compound, case, method, remark, result
saddle point for gas-phase formation of SiHF2SiCl3 from SiHCl3 and SiF2 by insertion, reaction path with spin multiplicity 1, ωB97X-D3(BJ), -, distance between the Si and H atoms of the bond being broken 1.66 Å; Mayer bond order of the breaking Si–H bond 0.51; r_Si–Si (bond being formed) 2.32 Å; MBO of the forming Si–Si bond 0.90; d(Si–H) of the forming bond 1.86 Å; Mayer's bond order for the nascent silicon-hydrogen bond 0.42
gas-phase formation of SiHCl2OCHO and H2 from SiH2Cl2 and HCOOH by protonolysis, -, ωB97X-D3(BJ), -, "bond length r(Si–H) (reactant 1, reacting bond) 1.47 Å; first-reactant Mayer bond order for the Si–H bond that undergoes reaction 0.94; Hirshfeld stockholder charge of the first reactant's silicon atom 0.35 e; H–O bond length (reacting bond, second reactant) 0.97 Å; Mayer bond order of the reacting H-O bond in the second reactant 0.95"
the second transition state in the aqueous cleavage of the Si-H bond of Si(OSiH3)3-H (a cluster model of silicon's native oxide) by OH⁻ with N(CH3)4⁺, "3 further explicit waters, etchant at 1 mol/L, its parts already together, associative path; at this point: Si-H breaks", B3LYP-D4/C-PCM, -, Si–H distance to the leaving group 2.273 Å; magnitude of the unstable-mode frequency 280 cm-1
the reactant complex of the gas-phase abstraction SiH(CH3)3 + O → Si(CH3)3 + OH, triplet, ωB97X-D3(BJ), -, r_Si–H (bond cleaved in the reaction) 1.51 Å; Mayer bond order of the Si–H bond broken in the reaction 0.88; distance between the O and H atoms that become bonded in the reaction 2.07 Å; bond order (Mayer) of the O–H bond formed on going from reactants to products 0.07
the gas-phase silylation SiH3N(CH3)2 + SiH2Cl2 → CH3N(CH3)SiH2SiHCl2 + H2, -, ωB97X-D3(BJ), -, "bond length r(Si–H) (reactant 1, reacting bond) 1.49 Å; first-reactant Mayer bond order for the Si–H bond that undergoes reaction 0.95; Hirshfeld stockholder charge of the first reactant's silicon atom 0.34 e; H–Si bond length (reacting bond, second reactant) 1.47 Å; Mayer bond order of the reacting H-Si bond in the second reactant 0.94"
gas-phase abstraction SiH(N(CH3)2)3 + H → Si(N(CH3)2)3 + H2, -, ωB97X-D3(BJ), -, "bond length r(Si–H) (reactant 1, reacting bond) 1.49 Å; first-reactant Mayer bond order for the Si–H bond that undergoes reaction 0.97; Hirshfeld stockholder charge of the first reactant's silicon atom 0.41 e"
third transition state in the aqueous cleavage of the Si-H bond of Si(OH)2F-H by F⁻, "3 further explicit waters, etchant at 1 mol/L, associative path; at this point: 2 H transfers", B3LYP-D4/C-PCM, -, Si–H distance to the leaving group 4.326 Å; magnitude of the unstable-mode frequency 1335 cm-1
intermediate in the aqueous cleavage of the Si-H bond of Si(GeH3)3-H (a cluster model of SiGe) by HF, "3 further explicit waters, etchant at 1 mol/L, associative path; at this point: adduct", B3LYP-D4/C-PCM, -, Si–H distance to the leaving group 1.489 Å; new Si–F bond length 1.883 Å; angle between the newly formed bond and the leaving-group bond 87 deg
TS of the ligand exchange SiH2Cl2(g) + SiH3N(CH3)2(g) → SiHCl2N(CH3)2(g) + SiH4(g), reaction path with spin multiplicity 1, ωB97X-D3(BJ), -, distance between the Si and H atoms of the bond being broken 1.78 Å; Mayer bond order of the breaking Si–H bond 0.40; distance between the Si and N atoms of the bond being broken 1.98 Å; Mayer bond order of the breaking Si–N bond 0.59; d(Si–N) of the forming bond 1.82 Å; Mayer's bond order for the nascent silicon-nitrogen bond 0.83
the first transition state in the aqueous oxidation of the Si-H bond of Si(SiH3)(NH2)(OH)-H (a cluster model of silicon with nitrogen) by HO2⁻, "3 further explicit waters, etchant at 1 mol/L, multistep oxidation; at this point: Si-O forms", B3LYP-D4/C-PCM, -, Si–H distance to the leaving group 1.508 Å; magnitude of the unstable-mode frequency 76 cm-1; incipient Si–O bond length 2.336 Å; attack angle relative to the bond to the leaving group 177 deg
gaseous SiH2F2⁻, "doublet, anion of: difluorosilane", ωB97X-D3(BJ), the ion is at best metastable, r(Si-H) (center to ligand) 1.509 Å; r(Si-F) (center to ligand) 1.731 Å; ∠F–Si–F 166 deg; θ_F-Si-H 94 deg; ∠H–Si–H 110 deg
gaseous SiH, -, PBE0-D3(BJ), -, d_Si-H (central atom-ligand bond) 1.531 Å; intrinsic atomic orbital charge on the central Si 0.11 e; central-atom Si charge from Bader charge analysis 0.71 e
gaseous SiH3(NHtBu), name: (tert-butylamino)silane, ωB97X-D3(BJ), -, r(Si-H) (center to ligand) 1.487 Å; interatomic distance d(Si-N) 1.718 Å; minimum H-Si-H angle 106 deg; largest H–Si–H bond angle 109 deg; smallest angle between Si–H and Si–N bonds at the same Si atom 106 deg; θ_max(H–Si–N) 114 deg
gaseous SiH2(NEtMe)⁺, "singlet, cation of: (ethylmethylamido)dihydridosilicon", ωB97X-D3(BJ), -, r(Si-H) (center to ligand) 1.464 Å; interatomic distance d(Si-N) 1.637 Å; ∠H–Si–H 122 deg; smallest angle between Si–H and Si–N bonds at the same Si atom 116 deg; θ_max(H–Si–N) 122 deg
TS of the silylation SiH3N(CH3)2(g) + SiH4(g) → CH3N(CH3)SiH2SiH3(g) + H2(g), reaction path with spin multiplicity 1, ωB97X-D3(BJ), -, Si-H distance (shorter breaking bond) 1.68 Å; Si-H Mayer bond order (shorter breaking bond) 0.51; Si-H distance (longer breaking bond) 1.84 Å; Si-H Mayer bond order (longer breaking bond) 0.34; r_Si–Si (bond being formed) 2.53 Å; MBO of the forming Si–Si bond 0.62
first transition state in the aqueous cleavage of the Si-H bond of Si(NH2)3-H (a cluster model of hydrogen-rich nitride or polysilazane) by OH⁻, "3 further explicit waters, etchant at 1 mol/L, associative path; at this point: Si-O forms and H transfer", B3LYP-D4/C-PCM, -, Si–H distance to the leaving group 1.480 Å; magnitude of the unstable-mode frequency 538 cm-1; incipient Si–O bond length 2.281 Å; attack angle relative to the bond to the leaving group 78 deg